Simulation summary

According to HSE06 ΔSCF on r²SCAN+rVV10 geometries, a surface O atom (bonded to Si, and to Si of the adsorbate; 0.1 Å below the adsorbate-free surface's top heavy atom; one of 2 alike) beside the adsorbed product of the step O-H* + O-SiCl3* → (O)2SiCl2* + HCl (earlier: SiCl4 binds at O-H and loses Cl as HCl) on α-cristobalite SiO2(101) with 4.9 Q³ silanols/nm² (coverage 0.61 × 10¹⁴ cm⁻²) (remark: its lab check passed, but had no case like this; the product may have lower forms) has an O 1s core ionization energy (relative to the vacuum level of the surface with no adsorbate, calibrated using one experimental peak) of 538.55 eV and an O 1s binding energy shift relative to the substrate peak of 0.60 eV.

At the r²SCAN ΔSCF on r²SCAN+rVV10 geometries level, a surface O atom (bonded to 3 Hf, and to Al of the adsorbate; 2.5 Å below the adsorbate-free surface's top heavy atom) beside intact adsorbed AlHMe2 on amorphous HfO2 with 6.7 OH per nm² (coverage 0.84 per nm²) (remark: its lab check passed, but had no case like this; one small patch, and a learned potential made the glass) shows an O 1s core ionization energy (relative to the vacuum level of the surface with no adsorbate, calibrated using one experimental peak) of 535.11 eV, an O 1s binding energy shift relative to the substrate peak of 0.76 eV, an initial-state part of BE(O 1s) − BE(substrate O 1s) of 0.58 eV and a final-state contribution to the O 1s core-level shift relative to the substrate peak of 0.18 eV.

According to PBEsol ΔSCF on r²SCAN+rVV10 geometries, a surface O atom (bonded to H and 2 Zn; accepting an H bond from O; 0.2 Å above the adsorbate-free surface's top heavy atom) beside reacted ZnEt2 (split into C2H5Zn (on O) and C2H5 (on Zn)) on hydroxylated wurtzite ZnO(0001) surface with 5.6 OH per nm² in bridge sites (coverage 0.92 × 10¹⁴ cm⁻²) (remark: its lab check passed, but had no case like this; the slab has an unscreened polarization field; the slab's own field lowers the top's lines by roughly 0.2 eV against the substrate's; other products may be lower) has an O 1s core ionization energy (relative to the vacuum level of the surface with no adsorbate, calibrated using one experimental peak) of 534.68 eV and an O 1s binding energy shift relative to the substrate peak of 1.15 eV.

According to HSE06 ΔSCF on r²SCAN+rVV10 geometries, a surface O atom (bonded to H and 2 Al, and to Ga of the adsorbate; donating an H bond to O; 0.1 Å above the adsorbate-free surface's top heavy atom) beside intact adsorbed Ga(NMe2)3 on hydroxylated α-Al2O3 (0001) facet with bridge-bonded OH at a surface concentration of 15.3/nm² (coverage 0.73 × 10¹⁴ cm⁻²) (remark: its lab check passed, but had no case like this) has an O 1s core ionization energy (relative to the vacuum level of the surface with no adsorbate, calibrated using one experimental peak) of 536.10 eV and an O 1s binding energy shift relative to the substrate peak of 1.95 eV.

According to r²SCAN ΔSCF on r²SCAN+rVV10 geometries, a surface O atom (bonded to H and Zr, and to Sn of the adsorbate; accepting an H bond from O; 0.4 Å above the adsorbate-free surface's top heavy atom) beside intact adsorbed Sn(NMe2)4 on hydroxylated (-111) surface of monoclinic ZrO2 with 4.5 bridging OH groups per nm² (coverage 0.75 × 10¹⁴ cm⁻²) (remark: its lab check passed, but had no case like this; a bond of the surface opens) has an O 1s core ionization energy (relative to the vacuum level of the surface with no adsorbate, calibrated using one experimental peak) of 536.11 eV, an O 1s binding energy shift relative to the substrate peak of 1.45 eV, an initial-state part of BE(O 1s) − BE(substrate O 1s) of 0.66 eV and a final-state contribution to the O 1s core-level shift relative to the substrate peak of 0.79 eV.